Task: estimate the BLYP result for a Ca-on-Ba substitution (Ca_{Ba}) in MgSrBa2O [P4/mmm] (1 in 12).
Answer: N(E) within ~0.4 eV of EF 0.740 states/eV per atom

Q: What does GGA-PBEsol give for Pb substituting for Ga in Cr6GaGe [Pm-3] (1 in 4)?
A: The N(E) within ~0.4 eV of EF is 0.746 states/eV per atom.

Task: estimate the DFT-LDA result for a Zr-on-Nb substitution (Zr_{Nb}) (site 2 of 3) in CrNb5 [Cmmm] (10% Zr).
Answer: N(E) within ~0.4 eV of EF 1.304 states/eV per atom

Task: estimate the r²SCAN-L result for Co substituting for Rh in Cr2Rh [Fd-3m] (1 in 8).
Answer: N(E) within ~0.4 eV of EF 0.908 states/eV per atom

Task: estimate the r²SCAN+SOC result for an Y-on-La substitution (Y_{La}) (next to 4 Ag and 8 Si) in AgLa2Si3 [Fmmm] (1 in 8).
Answer: N(E) within ~0.4 eV of EF 0.369 states/eV per atom

Q: What does GGA-PBEsol give for a Cd-on-Mg substitution (Cd_{Mg}) in Sn3Mg4Ca [P4/mmm] (25% Cd)?
A: The N(E) within ~0.4 eV of EF is 0.327 states/eV per atom.

Q: What does GGA-PBEsol give for NbFePd14 [P4/mmm]?
A: The N(E) within ~0.4 eV of EF is 1.051 states/eV per atom, the spin polarization P close to the Fermi level is -9.25 % and the largest single-site spin moment (m_max) is 3.309 Bohr magnetons.

Q: What does GGA-PBEsol give for Ni2CoSb [P4/mmm]?
A: The N(E) within ~0.4 eV of EF is 0.895 states/eV per atom.

Task: estimate the HSE06+D3(BJ) result for a Se-on-S substitution (Se_{S}) (site 1 of 2) in Zr3S2Te4 [P3m1] (12.5% Se) (remark: doubtful: the k-mesh, or the interpolation on it, may be too coarse).
Answer: N(E) within ~0.4 eV of EF 0.152 states/eV per atom

Task: estimate the GGA-PBEsol result for a neutral Al antisite on the Rh site (Al_{Rh}) in Al3RhHf2 [R-3m] (24-atom cell).
Answer: N(E) within ~0.4 eV of EF 0.735 states/eV per atom

Q: What does GGA-PBEsol give for a neutral Hf vacancy defect (Vac_{Hf}) in PdFe4Hf [F-43m] (24-atom cell)?
A: The N(E) within ~0.4 eV of EF is 1.044 states/eV per atom, the spin polarization P close to the Fermi level is -19.21 %, the total magnetic moment per cell is 32.66 Bohr magnetons and the largest single-site spin moment (m_max) is 2.063 Bohr magnetons.

Q: What does HSE12s give for Rh6LaSe8 [R-3]?
A: The N(E) within ~0.4 eV of EF is 0.314 states/eV per atom.

Task: estimate the GFN1-xTB (tight binding) result for Pt3Se4 [R-3m].
Answer: N(E) within ~0.4 eV of EF 0.390 states/eV per atom

Task: estimate the GGA-PBEsol result for W7Mo2Nb12Hf7C21 [R3] (far pair).
Answer: N(E) within ~0.4 eV of EF 0.329 states/eV per atom

Task: estimate the DFT-LDA result for Sn4AuCo2 [R-3m].
Answer: N(E) within ~0.4 eV of EF 0.602 states/eV per atom

Q: What does DFT-LDA give for Ga4Co2Zr3 [P-6]?
A: The N(E) within ~0.4 eV of EF is 0.578 states/eV per atom.